According to r²SCAN, an O atom (bonded to 1 In, 1 Ga and 1 Zn; 3.24 Å from the defect) at interstitial H (charge -1; as a hydroxyl; nearest metals Ga at 2.5 Å, In at 2.8 Å, Zn at 3.1 Å, Ga at 3.2 Å and Zn at 5.4 Å) in low-density a-InGaZnO<sub>4</sub> model with ρ = 5.24 g·cm⁻³ (remark: such values missed their lab check; a learned potential made the glass; it may ionize in a larger cell; metals trap two of the electrons, and in HSE06 such forms are almost never as stable as charge +1; includes a lasting rearrangement of the glass; the sign means little, as η is near 1) has a ¹⁷O NMR quadrupolar coupling parameter C_Q of -4.31 MHz and an electric field gradient asymmetry parameter of 0.98.